Calculated properties

compound	space group	case	functional	remark	average volume per atom [Å^3/atom]
SeS	P1	at p = 1.5 GPa	rev-vdW-DF2	doubtful: it relaxed to a cell whose proportions differ from the given one's by over 8%	22
MgMn2NbO6	P1	-	r2SCAN meta-GGA	-	11
Mn2CrTiS6	R3	-	SevenNet-0 (machine-learned potential)	not the ground state	15
ScHfAu4Si2	Amm2	-1.6% equibiaxial strain in (001)	r2SCAN meta-GGA	-	17
CrF6	R-3	at p = 4 GPa	rev-vdW-DF2	-	11
KInBiH	P3m1	-	DFT-LDA	-	27
Sr2TaNO3	Immm	at p = 8 GPa	DFT (PBEsol)	-	14
Fe3Pt4Ga	Pmmm	-	DFT-LDA	-	13
Sc4RuCo2Zn	R-3m	-	MACE-MPA-0 (machine-learned potential)	-	16
Mn2SnGe	I4mm	+1% biaxial strain in the (001) plane	DFT (PBEsol)	-	15
Ga2AlAsN2	C2221	-	r2SCAN meta-GGA	-	14
CoIrSi	P63/mmc	-	MACE-MPA-0 (machine-learned potential)	-	12
Au9In3Bi2Sb	R3	at p = 8 GPa	r2SCAN meta-GGA	-	21
ordered Hg0.75Zn0.25Se	Amm2	-	r2SCAN meta-GGA	-	28
MnFe	Cmmm	+2.4% equibiaxial strain in (010)	r2SCAN meta-GGA	doubtful: it relaxed to a cell whose proportions differ from the given one's by over 8%	13
TaNbFe	Fmmm	-	SevenNet-l3i5 (machine-learned potential)	-	16